Calculated properties

tetragonal P4mm BaTiO₃ (001) grown on a SrO-terminated SrRuO₃(001) bottom electrode and capped with a Pd(001) top electrode, in short circuit, 17 cation planes terminated by TiO₂, cubic perovskite SrRuO₃ and fcc Pd electrodes strained to the film, abrupt, single domain, P pointing away from the top electrode after spontaneous back-switching from the opposite direction by r2SCAN+rVV10 (remark: not checked against measurements) => out-of-plane lattice strain in the center of the film relative to bulk under the same in-plane strain -0.4 %, mean out-of-plane polar cation–anion off-centring in the bulk material 0.14 Å